Simulation summary

crystal, space group, system, functional, remark, result
gold (Au), -, -, WC, -, electronic DOS in a window of about ±0.2 eV centered on the Fermi energy 0.284 states/eV per atom; Fermi-surface average of vF 13.36 10⁵ m/s
V4CN, P-3m1, -, PBEsol, -, electronic DOS in a window of about ±0.2 eV centered on the Fermi energy 0.539 states/eV per atom; shear modulus (VRH average) 135.5 GPa; modulus of elasticity (Hill average) 343.1 GPa; stiffness matrix element C11 484.0 GPa; stiffness matrix element C12 122.9 GPa; stiffness matrix element C13 127.9 GPa
TiRu2, Fd-3m, lattice parameters set to TiCo2 values, MS1, -, electronic DOS in a window of about ±0.2 eV centered on the Fermi energy 0.909 states/eV per atom
VRuPtAu, Pmmm, "+3% (100) biaxial strain, out-of-plane dimension fixed", r2SCAN+D3(BJ)-ATM, doubtful, electronic DOS in a window of about ±0.2 eV centered on the Fermi energy 0.782 states/eV per atom; Fermi-surface average of vF 2.993 10⁵ m/s; spin polarisation in the vicinity of the Fermi level 79.70 %; largest local magnetic moment (spin contribution) 1.880 Bohr magnetons; E(ε) − E(0) 35.81 meV atom⁻¹; avg. in-plane stress (+ = tension) 11.77 GPa
CuTiGe, I4/mmm, -, r2SCAN+SOC, -, electronic DOS in a window of about ±0.2 eV centered on the Fermi energy 0.335 states/eV per atom
ZrCoCuZn, F-43m, -, PBEsol+SOC, -, electronic DOS in a window of about ±0.2 eV centered on the Fermi energy 0.853 states/eV per atom; largest local magnetic moment (spin contribution) 0.420 Bohr magnetons; max. abs. orbital moment on a single atom 0.028 Bohr magnetons
VPtSi, P63/mmc, -, PBEsol, -, electronic DOS in a window of about ±0.2 eV centered on the Fermi energy 0.945 states/eV per atom; spin polarisation in the vicinity of the Fermi level 8.04 %; largest local magnetic moment (spin contribution) 0.348 Bohr magnetons
Hf3TaN3, R3m, -, HSE06, -, electronic DOS in a window of about ±0.2 eV centered on the Fermi energy 0.257 states/eV per atom
Pt7Cu, Fm-3m, -, optB86b-vdW, -, electronic DOS in a window of about ±0.2 eV centered on the Fermi energy 1.240 states/eV per atom
NbMo5PtIr, Pmm2, -, HSE12s+SOC, -, electronic DOS in a window of about ±0.2 eV centered on the Fermi energy 0.845 states/eV per atom
nickel digermanide (NiGe2), Pnnm, -, PBEsol, -, electronic DOS in a window of about ±0.2 eV centered on the Fermi energy 0.370 states/eV per atom; shear modulus (VRH average) 61.91 GPa; modulus of elasticity (Hill average) 159.1 GPa; intraband plasma frequency ωp (isotropic average) 5.616 eV; direction-averaged ρλ 11.63 10⁻¹⁶ Ω m²; ν (Hill average) 0.285
BaLaZr2O5, P4/mmm, -, PBEsol, -, electronic DOS in a window of about ±0.2 eV centered on the Fermi energy 0.254 states/eV per atom; shear modulus (VRH average) 75.01 GPa; modulus of elasticity (Hill average) 192.1 GPa; stiffness matrix element C11 354.1 GPa; stiffness matrix element C12 115.0 GPa; stiffness matrix element C13 65.22 GPa
CsLiHgF6, P3m1, -, r2SCAN+rVV10, "doubtful: the average over energy may be far from the value at the Fermi level itself, and can even change the other way", electronic DOS in a window of about ±0.2 eV centered on the Fermi energy 0.867 states/eV per atom
Cu2Sb, Fm-3m, -, AM05, -, electronic DOS in a window of about ±0.2 eV centered on the Fermi energy 0.369 states/eV per atom; Fermi-surface average of vF 9.180 10⁵ m/s
Al2B, P-3m1, lattice parameters set to Al2C values, rVV10, -, electronic DOS in a window of about ±0.2 eV centered on the Fermi energy 0.361 states/eV per atom; Fermi-surface average of vF 8.830 10⁵ m/s
dimolybdenum nitride (Mo2N), R-3m, -, M11-L, -, electronic DOS in a window of about ±0.2 eV centered on the Fermi energy 0.528 states/eV per atom; Fermi-surface average of vF 3.517 10⁵ m/s